DFT results

Au2HfO5 (P1, No. 1)
functional: DFT (r2SCAN)
formation energy: -1.48 eV/atom